formula & space group & system & functional & remark & result \\
\hline
tetragonal SnHgCu2S4 & I-42m, no. 121 & - & r2SCAN + spin-orbit coupling & The undoped crystal's own electrons and holes change the coefficient by 10 μV/K or more up to 10¹⁹ per cm³ at 300 K, up to 10²⁰ at 600 K and up to 10²⁰ at 900 K, and the second set's often at heavier doping and lower temperature too. Those values, of which some even have their sign reversed, hang on the gap, and on giving electrons and holes the same relaxation time. r2SCAN usually makes a gap too narrow. HSE06 gives these bands a gap of 0.70 eV & ni at room temperature 1.6e+18 cm^-3; ni at 600 K 8e+18 cm^-3; ni at 900 K 2.1e+19 cm^-3 \\
NO3Br & P212121 & - & r2SCAN+rVV10 & - & upper limit of the phonon spectrum 1620 1/cm; maximum ωLO(Γ) 1608 1/cm; phonon band centre 493 1/cm; Debye characteristic temperature from the first moment of the phonon spectrum 946 K; largest gap in the vibrational density of states (VDOS) 284 1/cm; E_ZPE 91.7 meV/atom \\
Mg2InNbN4 & Pmn21 & - & r2SCAN & - & NLO coefficient d_powder 5.94 pm/V; maximum SHG coefficient d for parallel pump and harmonic polarizations 7.65 pm/V; Miller's ratio 0.068 pm/V \\
α-trilithium hexahydroaluminate & - & - & r2SCAN & - & mean Li on-site force constant 44 N/m; mean Al on-site force constant 249 N/m; mean H on-site force constant 72 N/m \\
hexagonal beryllium monosulfide & P63mc, no. 186 & - & r2SCAN & - & Raman shift Δν̃ of the most intense peak 563 1/cm; integrated intensity of the strongest Raman line as a percentage of the total 41; Raman scattering efficiency S of the strongest mode 51 ×10⁻⁹ per cm per sr; Raman efficiency summed over all modes 120 ×10⁻⁹ per cm per sr; isotropic average of the electronic dielectric tensor 4.94 \\
rhombohedral AlGeTe & R-3m, no. 166 & at 600 K & r2SCAN+rVV10 & - & median MFP of heat-carrying phonons 41 nm; median vg of heat-carrying phonons 2.0 km s⁻¹; median relaxation time of heat-carrying phonons 21 ps \\
cubic LaCa3P3 & P213, no. 198 & - & r2SCAN & - & centroid of the Ca-projected phonon DOS 171 1/cm; centroid of the La-projected phonon DOS 106 1/cm; centroid of the P-projected phonon DOS 215 1/cm \\
rhombohedral thorium nitride fluoride & R-3m, no. 166 & at 300 K & r2SCAN & - & median phonon group velocity (heat-carrying modes, κ_max direction) 2.0 km s⁻¹; median lifetime of the phonons responsible for heat conduction along the easiest heat-flow direction 13 ps \\
Cu2BeGeS4 & I-42m & at 300 K & r2SCAN & - & frequency below which phonons contribute 50% of κL 44 1/cm; frequency below which phonons contribute 90% of κL 120 1/cm \\
YNi4Si & Cmmm & - & r2SCAN & - & Tc (μ* = 0.10) 0.00 K; Tc (μ* = 0.16) 0.00 K \\
orthorhombic iron(III) oxyfluoride & Pnma, no. 62 & at 300 K & r2SCAN+U & - & median phonon group velocity (heat-carrying modes, κ_max direction) 2.7 km s⁻¹; median lifetime of the phonons responsible for heat conduction along the easiest heat-flow direction 4.1 ps \\
trigonal Ru2MgBa3O9 & P-3m1, no. 164 & at 600 K & r2SCAN & - & phonon frequency at 50% of cumulative κ_lat (grain size 100 nm) 77 1/cm; phonon frequency at 90% of cumulative κ_lat (grain size 100 nm) 239 1/cm \\